Relaxed structures from a DFT study of these cases:
- interstitial N in Al (Fm-3m)
- interstitial N next to a vacancy of Al in Al (Fm-3m)

They can include metastable forms and reference structures, such as a clean host or a free molecule. Learned potentials proposed many of the starting structures, and made any amorphous part.

A periodic cell (216 Al and 1 N atoms), relaxed in r2SCAN:
217
Lattice="0 11.9864 11.9864 11.9864 0 11.9864 11.9864 11.9864 0" pbc="T T T"
Al 4.012 4.012 0
Al 5.998 5.998 -0.002
Al 7.986 7.986 -0.002
Al 9.972 9.972 0
N 0.999 0.999 0.999
Al 7.991 5.993 2
Al 5.993 7.991 2
Al 4.012 0 4.012
Al 0 4.012 4.012
Al 4.003 4.003 4.003
Al 7.992 3.997 3.997
Al 5.995 5.995 3.995
Al 9.987 5.992 3.997
Al 3.997 7.992 3.997
Al 7.989 7.989 3.995
Al 5.992 9.987 3.997
Al 9.981 9.981 4.003
Al 13.984 9.972 4.012
Al 11.977 11.977 4.04
Al 9.972 13.984 4.012
Al 13.994 13.994 4.04
Al 5.998 -0.002 5.998
Al 7.991 2 5.993
Al 5.995 3.995 5.995
Al 9.987 3.997 5.992
Al -0.002 5.998 5.998
Al 3.995 5.995 5.995
Al 7.991 5.993 5.993
Al 11.985 5.993 5.993
Al 2 7.991 5.993
Al 5.993 7.991 5.993
Al 9.989 7.989 5.995
Al 13.986 7.986 5.998
Al 3.997 9.987 5.992
Al 7.989 9.989 5.995
Al 11.987 9.983 6.001
Al 5.993 11.985 5.993
Al 9.983 11.987 6.001
Al 13.989 11.982 6.016
Al 7.986 13.986 5.998
Al 11.982 13.989 6.016
Al 15.987 13.984 6.001
Al 13.984 15.987 6.001
Al 7.986 -0.002 7.986
Al 5.993 2 7.991
Al 3.997 3.997 7.992
Al 7.989 3.995 7.989
Al 2 5.993 7.991
Al 5.993 5.993 7.991
Al 9.989 5.995 7.989
Al 13.986 5.998 7.986
Al -0.002 7.986 7.986
Al 3.995 7.989 7.989
Al 7.991 7.991 7.991
Al 11.985 7.991 7.991
Al 15.983 7.991 7.991
Al 5.995 9.989 7.989
Al 9.987 9.987 7.992
Al 13.985 9.987 7.995
Al 17.979 9.987 7.991
Al 7.991 11.985 7.991
Al 11.986 11.986 8
Al 15.984 11.985 7.995
Al 5.998 13.986 7.986
Al 9.987 13.985 7.995
Al 13.985 13.985 8
Al 7.991 15.983 7.991
Al 11.985 15.984 7.995
Al 9.987 17.979 7.991
Al 9.972 0 9.972
Al 5.992 3.997 9.987
Al 9.981 4.003 9.981
Al 13.984 4.012 9.972
Al 3.997 5.992 9.987
Al 7.989 5.995 9.989
Al 11.987 6.001 9.983
Al 5.995 7.989 9.989
Al 9.987 7.992 9.987
Al 13.985 7.995 9.987
Al 17.979 7.991 9.987
Al 0 9.972 9.972
Al 4.003 9.981 9.981
Al 7.992 9.987 9.987
Al 11.986 9.988 9.988
Al 15.982 9.989 9.989
Al 6.001 11.987 9.983
Al 9.988 11.986 9.988
Al 13.984 11.987 9.991
Al 17.976 11.985 9.987
Al 4.012 13.984 9.972
Al 7.995 13.985 9.987
Al 11.987 13.984 9.991
Al 15.983 13.985 9.988
Al 19.969 13.984 9.983
Al 9.989 15.982 9.989
Al 13.985 15.983 9.988
Al 7.991 17.979 9.987
Al 11.985 17.976 9.987
Al 13.984 19.969 9.983
Al 11.977 4.04 11.977
Al 5.993 5.993 11.985
Al 9.983 6.001 11.987
Al 13.989 6.016 11.982
Al 7.991 7.991 11.985
Al 11.986 8 11.986
Al 15.984 7.995 11.985
Al 6.001 9.983 11.987
Al 9.988 9.988 11.986
Al 13.984 9.991 11.987
Al 17.976 9.987 11.985
Al 4.04 11.977 11.977
Al 8 11.986 11.986
Al 11.986 11.986 11.986
Al 15.98 11.987 11.987
Al 19.954 11.982 11.982
Al 6.016 13.989 11.982
Al 9.991 13.984 11.987
Al 13.984 13.984 11.986
Al 17.971 13.985 11.986
Al 21.931 13.994 11.977
Al 7.995 15.984 11.985
Al 11.987 15.98 11.987
Al 15.983 15.983 11.986
Al 19.969 15.987 11.987
Al 9.987 17.976 11.985
Al 13.985 17.971 11.986
Al 11.982 19.954 11.982
Al 15.987 19.969 11.987
Al 13.994 21.931 11.977
Al 9.972 4.012 13.984
Al 13.994 4.04 13.994
Al 7.986 5.998 13.986
Al 11.982 6.016 13.989
Al 15.987 6.001 13.984
Al 5.998 7.986 13.986
Al 9.987 7.995 13.985
Al 13.985 8 13.985
Al 4.012 9.972 13.984
Al 7.995 9.987 13.985
Al 11.987 9.991 13.984
Al 15.983 9.988 13.985
Al 19.969 9.983 13.984
Al 6.016 11.982 13.989
Al 9.991 11.987 13.984
Al 13.984 11.986 13.984
Al 17.971 11.986 13.985
Al 21.931 11.977 13.994
Al 4.04 13.994 13.994
Al 8 13.985 13.985
Al 11.986 13.984 13.984
Al 15.98 13.984 13.984
Al 19.954 13.989 13.989
Al 6.001 15.987 13.984
Al 9.988 15.983 13.985
Al 13.984 15.98 13.984
Al 17.976 15.984 13.985
Al 11.986 17.971 13.985
Al 15.984 17.976 13.985
Al 9.983 19.969 13.984
Al 13.989 19.954 13.989
Al 11.977 21.931 13.994
Al 23.902 14.055 14.055
Al 14.055 23.902 14.055
Al 13.984 6.001 15.987
Al 7.991 7.991 15.983
Al 11.985 7.995 15.984
Al 9.989 9.989 15.982
Al 13.985 9.988 15.983
Al 7.995 11.985 15.984
Al 11.987 11.987 15.98
Al 15.983 11.986 15.983
Al 19.969 11.987 15.987
Al 6.001 13.984 15.987
Al 9.988 13.985 15.983
Al 13.984 13.984 15.98
Al 17.976 13.985 15.984
Al 11.986 15.983 15.983
Al 15.982 15.982 15.982
Al 19.972 15.987 15.987
Al 13.985 17.976 15.984
Al 17.979 17.979 15.983
Al 21.97 17.985 15.987
Al 11.987 19.969 15.987
Al 15.987 19.972 15.987
Al 17.985 21.97 15.987
Al 9.987 7.991 17.979
Al 7.991 9.987 17.979
Al 11.985 9.987 17.976
Al 9.987 11.985 17.976
Al 13.985 11.986 17.971
Al 11.986 13.985 17.971
Al 15.984 13.985 17.976
Al 13.985 15.984 17.976
Al 17.979 15.983 17.979
Al 21.97 15.987 17.985
Al 15.983 17.979 17.979
Al 19.975 17.982 17.982
Al 17.982 19.975 17.982
Al 15.987 21.97 17.985
Al 13.984 9.983 19.969
Al 11.982 11.982 19.954
Al 15.987 11.987 19.969
Al 9.983 13.984 19.969
Al 13.989 13.989 19.954
Al 11.987 15.987 19.969
Al 15.987 15.987 19.972
Al 17.982 17.982 19.975
Al 19.975 19.975 19.975
Al 21.97 21.97 19.972
Al 13.994 11.977 21.931
Al 11.977 13.994 21.931
Al 17.985 15.987 21.97
Al 15.987 17.985 21.97
Al 21.97 19.972 21.97
Al 19.972 21.97 21.97
Al 14.055 14.055 23.902
Al 23.902 23.902 23.902

A periodic cell (215 Al and 1 N atoms), relaxed in r2SCAN:
216
Lattice="0 11.9864 11.9864 11.9864 0 11.9864 11.9864 11.9864 0" pbc="T T T"
Al 2.005 0.019 2.005
Al 1.996 3.994 1.996
Al 5.99 3.996 1.998
Al 3.995 5.992 1.997
Al 7.986 5.992 1.994
Al 9.959 7.973 2.027
Al 7.99 9.991 2.001
Al 11.986 10.045 1.971
Al 11.986 13.95 1.971
Al 3.992 -0.001 3.992
Al 5.992 1.997 3.996
Al 3.998 3.999 3.998
Al 7.99 3.998 3.996
Al 1.997 5.992 3.995
Al 5.993 5.995 3.996
Al 9.992 5.992 4.001
Al 3.995 7.99 3.995
Al 7.984 7.994 4.002
Al 9.985 9.991 3.996
Al 13.988 9.991 3.996
Al 7.995 11.985 3.992
Al 11.986 11.992 3.994
Al 9.991 13.989 4.001
Al 13.982 13.989 4.001
Al 5.993 0.001 5.993
Al 3.996 1.997 5.992
Al 7.99 1.997 5.994
Al 1.998 3.996 5.99
Al 5.993 3.996 5.993
Al 9.989 3.996 5.996
Al 3.996 5.995 5.993
Al 7.99 5.995 5.994
Al 11.986 5.995 5.996
Al 5.993 7.991 5.993
Al 9.991 7.993 5.992
Al 13.982 7.993 5.992
Al 7.991 9.991 5.995
Al 11.986 9.99 5.987
Al 15.982 9.991 5.995
Al 5.993 11.988 5.993
Al 9.989 11.987 5.996
Al 13.984 11.987 5.996
Al 7.99 13.984 5.992
Al 11.986 13.984 5.997
Al 7.995 -0.001 7.995
Al 5.994 1.997 7.99
Al 3.996 3.998 7.99
Al 7.989 3.999 7.989
Al 11.986 3.988 8.001
Al 1.994 5.992 7.986
Al 5.994 5.995 7.99
Al 9.989 5.992 7.992
Al 13.984 5.992 7.992
Al 4.002 7.994 7.984
Al 7.992 7.99 7.992
Al 11.986 7.992 7.991
Al 15.981 7.99 7.992
Al 2.001 9.991 7.99
Al 5.995 9.991 7.991
Al 9.991 9.988 7.993
Al 13.982 9.988 7.993
Al 17.978 9.991 7.991
Al 3.992 11.985 7.995
Al 7.991 11.986 7.991
Al 11.986 11.984 7.991
Al 15.982 11.986 7.991
Al 5.992 13.984 7.99
Al 9.986 13.983 7.991
Al 13.987 13.983 7.991
Al 11.986 15.974 7.984
Al 9.992 17.979 7.986
Al 11.986 19.993 8.011
Al 9.982 0.019 9.982
Al 5.996 3.996 9.989
Al 9.99 3.994 9.99
Al 13.983 3.994 9.99
Al 4.001 5.992 9.992
Al 7.992 5.992 9.989
Al 11.986 5.993 9.991
Al 15.981 5.992 9.989
Al 2.027 7.973 9.959
Al 5.992 7.993 9.991
Al 9.99 7.99 9.99
Al 13.983 7.99 9.99
Al 17.98 7.993 9.991
Al 3.996 9.991 9.985
Al 7.993 9.988 9.991
Al 11.986 9.989 9.989
Al 15.98 9.988 9.991
Al 19.977 9.991 9.985
Al 5.996 11.987 9.989
Al 9.991 11.987 9.991
Al 13.982 11.987 9.991
Al 17.977 11.987 9.989
Al 4.001 13.989 9.991
Al 7.991 13.983 9.986
Al 11.986 13.984 9.991
Al 15.982 13.983 9.986
Al 19.972 13.989 9.991
Al 9.987 15.981 9.987
Al 13.986 15.981 9.987
Al 7.986 17.979 9.992
Al 11.986 17.971 9.968
Al 8.001 3.988 11.986
Al 11.986 3.988 11.986
Al 15.972 3.988 11.986
Al 5.996 5.995 11.986
Al 9.991 5.993 11.986
Al 13.981 5.993 11.986
Al 17.977 5.995 11.986
Al 7.991 7.992 11.986
Al 11.986 7.989 11.986
Al 15.982 7.992 11.986
Al 1.971 10.045 11.986
Al 5.987 9.99 11.986
Al 9.989 9.989 11.986
Al 13.984 9.989 11.986
Al 17.986 9.99 11.986
Al 22.002 10.045 11.986
Al 3.994 11.992 11.986
Al 7.991 11.984 11.986
Al 11.986 11.988 11.986
Al 15.982 11.984 11.986
Al 19.979 11.992 11.986
Al 1.971 13.95 11.986
Al 5.997 13.984 11.986
Al 9.991 13.984 11.986
Al 13.982 13.984 11.986
Al 17.975 13.984 11.986
Al 22.002 13.95 11.986
Al 7.984 15.974 11.986
Al 11.986 15.991 11.986
Al 15.989 15.974 11.986
Al 9.968 17.971 11.986
Al 14.005 17.971 11.986
Al 11.986 19.833 11.986
Al 8.011 19.993 11.986
Al 15.962 19.993 11.986
N 11.986 21.764 11.986
Al 9.99 3.994 13.983
Al 7.992 5.992 13.984
Al 11.986 5.993 13.981
Al 5.992 7.993 13.982
Al 9.99 7.99 13.983
Al 13.983 7.99 13.983
Al 17.98 7.993 13.982
Al 3.996 9.991 13.988
Al 7.993 9.988 13.982
Al 11.986 9.989 13.984
Al 15.98 9.988 13.982
Al 5.996 11.987 13.984
Al 9.991 11.987 13.982
Al 13.982 11.987 13.982
Al 17.977 11.987 13.984
Al 21.968 12.005 13.991
Al 4.001 13.989 13.982
Al 7.991 13.983 13.987
Al 11.986 13.984 13.982
Al 15.982 13.983 13.987
Al 19.972 13.989 13.982
Al 9.987 15.981 13.986
Al 13.986 15.981 13.986
Al 17.982 15.983 13.984
Al 11.986 17.971 14.005
Al 15.987 17.979 13.981
Al 14.013 19.959 14.013
Al 11.986 3.988 15.972
Al 9.989 5.992 15.981
Al 7.992 7.99 15.981
Al 11.986 7.992 15.982
Al 5.995 9.991 15.982
Al 9.991 9.988 15.98
Al 13.982 9.988 15.98
Al 17.978 9.991 15.982
Al 7.991 11.986 15.982
Al 11.986 11.984 15.982
Al 15.982 11.986 15.982
Al 9.986 13.983 15.982
Al 13.987 13.983 15.982
Al 17.981 13.984 15.982
Al 11.986 15.974 15.989
Al 15.982 15.984 15.982
Al 19.975 15.985 15.984
Al 13.981 17.979 15.987
Al 17.98 17.981 15.983
Al 11.986 19.993 15.962
Al 15.989 19.981 15.989
Al 11.986 5.995 17.977
Al 9.991 7.993 17.98
Al 13.982 7.993 17.98
Al 7.991 9.991 17.978
Al 11.986 9.99 17.986
Al 15.982 9.991 17.978
Al 9.989 11.987 17.977
Al 13.984 11.987 17.977
Al 11.986 13.984 17.975
Al 15.982 13.984 17.981
Al 13.984 15.983 17.982
Al 17.98 15.983 17.98
Al 21.975 15.983 17.977
Al 15.983 17.981 17.98
Al 19.977 17.981 17.979
Al 17.98 19.977 17.98
Al 9.985 9.991 19.977
Al 11.986 11.992 19.979
Al 9.991 13.989 19.972
Al 13.982 13.989 19.972
Al 15.984 15.985 19.975
Al 19.977 15.984 19.977
Al 17.979 17.981 19.977
Al 19.971 19.981 19.971
Al 21.946 19.959 21.946
Al 11.986 10.045 22.002
Al 13.991 12.005 21.968
Al 11.986 13.95 22.002
Al 17.977 15.983 21.975
